Within LDA, a neutral missing oxygen atom (V_O) in argutite (germanium oxide) (24-site supercell, μ_Ge at the Ge-rich limit) (remark: doubtful: it includes the strain energy of another functional's geometry) is found to have an E_f of 2.20 eV.
Within WC, a neutral Fe vacancy in Fe2Se3O9 (P63/m) (28-atom cell, from the pure elements) (remark: not the ground state; doubtful: it includes the strain energy of another functional's geometry) is found to have an E_f of 4.08 eV.
A neutral missing silicon atom (V_Si) (site 2 of 2) in Pt8GeSi3 (C2/m, No. 12) (24-site supercell, all Δμ = 0 relative to the elemental phases) was studied in PET-OMat-S (machine-learned potential), where its E_f equals 2.52 eV.
Within PET-OMat-S (machine-learned potential), neutral antisite sulfur on the tungsten sublattice (S_W) in NbW2MoS8 (P-6m2, No. 187) (36-site supercell, all Δμ = 0 relative to the elemental phases) (remark: doubtful: it includes the strain energy of another functional's geometry) is found to have an E_f of 6.23 eV.
A neutral Rh-on-Na antisite in Na2LiRh3O6 (C2/m) (36-atom cell, from the pure elements) was studied in r²SCAN, where its E_f equals 4.76 eV.
Neutral antisite antimony on the aluminum sublattice (Sb_Al) in AlSb (aluminium antimonide) (I-4m2, No. 119) (biaxially strained by +1.6% in the (001) plane, supercell of 54 atoms, aluminum-rich) was studied in WC (remark: doubtful: it includes the strain energy of another functional's geometry), where its E_f equals 2.00 eV.
Within PBE+D3(BJ), a neutral missing boron atom (V_B) (site 12 of 12) in GaB6As (C2, No. 5) (32-site supercell, all Δμ = 0 relative to the elemental phases) (remark: doubtful: it includes the strain energy of another functional's geometry) is found to have an E_f of 2.73 eV.
Within PET-MAD-S 1.6 (machine-learned potential), neutral antisite niobium on the zirconium sublattice (Nb_Zr) in HfNbZr2O8 (Fmm2, No. 42) (24-site supercell, all Δμ = 0 relative to the elemental phases) is found to have an E_f of 3.70 eV.
Neutral copper in an interstitial position (Cu_i) in SnC (tin monocarbide) (R3m, No. 160) (32-site supercell, μ_C at the C-rich limit) was studied in BLYP (remark: doubtful: it includes the strain energy of another functional's geometry), where its E_f equals 3.33 eV.
Within PBEsol+D3, neutral antisite arsenic on the phosphorus sublattice (As_P) in Ga2AlPAs2 (I-4m2, No. 119) (30-site supercell, all Δμ = 0 relative to the elemental phases) is found to have an E_f of 0.13 eV.
Within SCAN, a neutral Ag vacancy in AgReO4 (I41/a) (48-atom cell, from the pure elements) (remark: doubtful: it includes the strain energy of another functional's geometry) is found to have an E_f of 1.77 eV.
A neutral Ge vacancy (site 1 of 2) in Ge2SiN4 (Cc) (28-atom cell, from the pure elements) was studied in PET-OMat-S (machine-learned potential), where its E_f equals 7.83 eV.
Within r²SCAN, a neutral missing magnesium atom (V_Mg) in spinel MgRh2O4 (Fd-3m, No. 227) (28-site supercell, all Δμ = 0 relative to the elemental phases) is found to have an E_f of 5.75 eV.
Within PET-OMat-S (machine-learned potential), a neutral missing silicon atom (V_Si) (site 1 of 2) in GeSi5N8 (I-4, No. 82) (28-site supercell, all Δμ = 0 relative to the elemental phases) is found to have an E_f of 10.10 eV.
Within rev-vdW-DF2, neutral antisite sulfur on the selenium sublattice (S_Se) (next to 2 Pd and 1 Se) in PtPdSe2S2 (P-1, No. 2) (24-site supercell, all Δμ = 0 relative to the elemental phases) is found to have an E_f of -0.21 eV.
Within PBEsol, a neutral missing silicon atom (V_Si) (site 1 of 2) in GeSi2N4 (Cc, No. 9) (28-site supercell, all Δμ = 0 relative to the elemental phases) is found to have an E_f of 10.66 eV.
A neutral arsenic interstitial (As_i) in Ga2PAs (R3m, No. 160) (32-site supercell, all Δμ = 0 relative to the elemental phases) was studied in MACE-MPA-0 (machine-learned potential), where its E_f equals 3.10 eV.
A neutral missing lithium atom (V_Li) in Li2NiO2 (Immm, No. 71) (45-site supercell, all Δμ = 0 relative to the elemental phases) was studied in AM05 (remark: doubtful: it includes the strain energy of another functional's geometry), where its E_f equals 2.30 eV.
A neutral missing bismuth atom (V_Bi) in GeBiTe2 (R-3m, No. 166) (28-site supercell, all Δμ = 0 relative to the elemental phases) was studied in LDA (remark: doubtful: it includes the strain energy of another functional's geometry), where its E_f equals -0.52 eV.
Within PBEsol, a neutral missing rhodium atom (V_Rh) in CaRh2 (Fd-3m, No. 227) (24-site supercell, μ_Ca at the Ca-rich limit) (remark: doubtful: it includes the strain energy of another functional's geometry) is found to have an E_f of 0.95 eV.
A neutral missing gallium atom (V_Ga) (site 1 of 5) in Ga5AlP6 (P3m1, No. 156) (48-site supercell, all Δμ = 0 relative to the elemental phases) was studied in PBEsol (remark: doubtful: it includes the strain energy of another functional's geometry), where its E_f equals 4.22 eV.
Within PBE, a neutral missing gallium atom (V_Ga) (next to 4 Sb) in Ga3AsSb2 (I-4m2, No. 119) (30-site supercell, all Δμ = 0 relative to the elemental phases) (remark: doubtful: it includes the strain energy of another functional's geometry) is found to have an E_f of 1.35 eV.
Neutral antisite germanium on the tin sublattice (Ge_Sn) in Sn2Si5Ge7 (Imm2, No. 44) (28-site supercell, all Δμ = 0 relative to the elemental phases) was studied in r²SCAN, where its E_f equals -0.18 eV.
A neutral missing tungsten atom (V_W) in WTiSi2 (Imm2, No. 44) (32-site supercell, all Δμ = 0 relative to the elemental phases) was studied in PBE, where its E_f equals 1.73 eV.
A neutral missing silicon atom (V_Si) (site 4 of 4) in SnSi4C5 (R3m, No. 160) (40-site supercell, all Δμ = 0 relative to the elemental phases) was studied in PET-OMat-S (machine-learned potential), where its E_f equals 6.52 eV.
A neutral missing phosphorus atom (V_P) in NiAsP (Pca21, No. 29) (24-site supercell, all Δμ = 0 relative to the elemental phases) was studied in PBEsol, where its E_f equals 2.26 eV.
A neutral missing indium atom (V_In) in InGa3N4 (Amm2, No. 38) (in-plane biaxial strain of -0.5%, (010) orientation (pseudocubic {110}), 32-atom simulation cell, elemental phases as reference) was studied in MACE-MPA-0 (machine-learned potential), where its E_f equals 5.03 eV.
A neutral missing germanium atom (V_Ge) (next to 4 Ge) in PbSiGe2 (P3m1, No. 156) (32-site supercell, all Δμ = 0 relative to the elemental phases) was studied in PBE (remark: doubtful: it includes the strain energy of another functional's geometry), where its E_f equals 1.28 eV.
A neutral missing oxygen atom (V_O) (site 3 of 3) in SiO2 (silicon dioxide) (Ima2, No. 46) (48-site supercell, μ_O at the O-rich limit) was studied in PBEsol, where its E_f equals 5.28 eV.
Neutral antisite tungsten on the tantalum sublattice (W_Ta) in TaNbW5Mo (R3m, No. 160) (32-site supercell, all Δμ = 0 relative to the elemental phases) was studied in PBEsol, where its E_f equals 0.17 eV.
A neutral missing carbon atom (V_C) (next to 6 Nb) in HfNbAlC (P-3m1, No. 164) (32-site supercell, all Δμ = 0 relative to the elemental phases) was studied in PBE, where its E_f equals 3.14 eV.
Within LDA, a neutral H interstitial in α-LiGaO2 (R-3m) (28-atom cell, from the pure elements) is found to have an E_f of 3.04 eV.